[HSE06 ΔSCF] Si₃N₄/Al₀.₂₅Ga₀.₇₅N system (polar Al₀.₂₅Ga₀.₇₅N orientations), Si atom (bonded to 4 N at 1.69 to 1.81 Å; 1.7 Å from the defect's centre; 3.0 Å into the amorphous Si3N4 from the interface at the N face (000-1) of Al0.25Ga0.75N) at an N vacancy (charge +3; 4.0 Å into the amorphous Si3N4 from the interface at the N face (000-1) of Al0.25Ga0.75N) in a stack (remark: atoms' shifts narrowly missed their lab check; one small model of the interface; the frozen core made Si's shifts 12% too large in test molecules): core-level Si 2p binding-energy shift (relative to the same atom without the defect) = 2.14 eV
[r2SCAN ΔSCF on HSE06 geometries] nitrided SiO₂ film on the polar 4H-SiC surfaces, Si atom (bonded to 2 O at 1.57 to 1.61 Å, 1 H at 1.67 Å and 1 N at 1.68 Å; bonded to the added H; 1.5 Å into the amorphous SiO2 from the interface at the Si face (0001) of 4H-SiC) at an O vacancy with added H (charge +1; 0.8 Å into the amorphous SiO2 from the interface at the Si face (0001) of 4H-SiC) in a stack (remark: atoms' shifts narrowly missed their lab check; one small model of the interface; a lower structure may be missing; the frozen core made Si's shifts 12% too large in test molecules): core-level Si 2p binding-energy shift (relative to the same atom without the defect) = 0.84 eV
[r2SCAN ΔSCF on HSE06 geometries] SiO₂ on (001)-oriented Si, Si atom (bonded to 1 F at 1.61 Å and 3 Si at 2.34 to 2.42 Å; bonded to the added F; 0.7 Å into the Si from the interface) at a Si dangling bond (backed by three Si, a model of the Pb1 centre) with added F (charge 0; at the interface) in a stack (remark: atoms' shifts narrowly missed their lab check; one small model of the interface; the frozen core made Si's shifts 12% too large in test molecules): core-level Si 2p binding-energy shift (relative to the same atom without the defect) = 1.01 eV
[HSE06 ΔSCF] SiO₂-on-Si₃N₄ structure, Si atom (bonded to 3 N at 1.76 to 1.78 Å; 1.8 Å from the defect's centre; 6.5 Å into the amorphous Si3N4 from the interface) at an N vacancy (charge -3; 6.2 Å into the amorphous Si3N4 from the interface) in a stack (remark: atoms' shifts narrowly missed their lab check; one small model of the interface; not converged with the cell's size; the frozen core made Si's shifts 12% too large in test molecules): core-level Si 2p binding-energy shift (relative to the mean line inside the amorphous Si3N4 without the defect) = -2.81 eV
[r2SCAN ΔSCF on HSE06 geometries] HfO₂/SiO₂ on Si₀.₇₅Ge₀.₂₅(001) pseudomorphically strained to Si, Si atom (bonded to 1 O at 1.65 Å, 1 Br at 2.25 Å, 1 Si at 2.31 Å and 1 Ge at 2.32 Å; bonded to the added Br; 0.8 Å into the Si0.75Ge0.25 from the Si0.75Ge0.25/SiO2 interface at the channel's upper face) at a Si dangling bond (backed by one Ge, one O and one Si) with added Br (charge 0; 0.2 Å into the Si0.75Ge0.25 from the Si0.75Ge0.25/SiO2 interface at the channel's upper face) in a stack (remark: atoms' shifts narrowly missed their lab check; one small model of the interface; the alloy is an ordered stand-in; the frozen core made Si's shifts 12% too large in test molecules): core-level Si 2p binding-energy shift (relative to the mean line inside the Si0.75Ge0.25 without the defect) = 1.61 eV
[r2SCAN ΔSCF on HSE06 geometries] monoclinic HfO2(001) on amorphous SiO2, Si atom (bonded to 3 O at 1.62 to 1.64 Å and 1 Si at 2.42 Å; 1.4 Å from the defect's centre; 6.1 Å into the amorphous SiO2 from the interface) at an O vacancy (charge 0; 6.2 Å into the amorphous SiO2 from the interface) in a stack (remark: atoms' shifts narrowly missed their lab check; one small model of the interface; the frozen core made Si's shifts 12% too large in test molecules): core-level Si 2p binding-energy shift (relative to the mean line inside the amorphous SiO2 without the defect) = -0.85 eV
[PBEsol ΔSCF on HSE06 geometries] amorphous SiO2 on amorphous InGaZnO4, Si atom (bonded to 4 O at 1.58 to 1.63 Å; 3.0 Å from the defect's centre; 2.9 Å into the amorphous SiO2 from the interface) at an O vacancy with added F (charge +1; 5.7 Å into the amorphous SiO2 from the interface) in a stack (remark: atoms' shifts narrowly missed their lab check; one small model of the interface; the frozen core made Si's shifts 12% too large in test molecules): core-level Si 2p binding-energy shift (relative to the mean line inside the amorphous SiO2 without the defect) = -0.06 eV, initial-state part of the Si 2p shift (relative to the mean line inside the amorphous SiO2 without the defect) = 0.03 eV, final-state (screening) part of the Si 2p shift (relative to the mean line inside the amorphous SiO2 without the defect) = -0.09 eV
[PBEsol ΔSCF on r2SCAN geometries] 4H-SiC (P63mc), Ti on Si's site next to interstitial C, 4H polytype, charge +2, on the Si site with 4 C at 1.88 to 1.89 Å and the C site with 4 Si at 1.89 Å, atom: Si with 4 C at 1.84 to 1.89 Å, 1.9 Å from the defect (remark: such values missed their lab check; the frozen core may make Si's shifts 10 to 20% too large): core-level Si 2p binding-energy shift (relative to the same site in the perfect crystal) = 1.08 eV, core-level Si 2p binding-energy shift (relative to the mean over Si's sites in the perfect crystal) = 1.10 eV
[r2SCAN ΔSCF on HSE06 geometries] SiO2 on GaN(1-100), Si atom (bonded to 3 O at 1.65 to 1.67 Å and 1 Si at 2.44 Å; 1.3 Å from the defect's centre; 5.7 Å into the amorphous SiO2 from the interface) at an O vacancy (charge 0; 5.5 Å into the amorphous SiO2 from the interface) in a stack (remark: atoms' shifts narrowly missed their lab check; one small model of the interface; the frozen core made Si's shifts 12% too large in test molecules): core-level Si 2p binding-energy shift (relative to the mean line inside the amorphous SiO2 without the defect) = -0.18 eV
[r2SCAN ΔSCF on HSE06 geometries] SiO₂ on the (001) surface of Si₀.₅Ge₀.₅ constrained in plane to the silicon lattice, Si atom (bonded to 1 H at 1.48 Å, 2 O at 1.64 to 1.65 Å and 1 Si at 2.31 Å; bonded to the added H; 0.2 Å into the Si0.5Ge0.5 from the interface) at interstitial H (charge 0; spin moment 1 μB; 0.6 Å into the amorphous SiO2 from the interface) in a stack (remark: atoms' shifts narrowly missed their lab check; one small model of the interface; the alloy is an ordered stand-in; the mean of any spin-split line; includes a wider rearrangement of the stack; the frozen core made Si's shifts 12% too large in test molecules): core-level Si 2p binding-energy shift (relative to the same atom without the defect) = -0.26 eV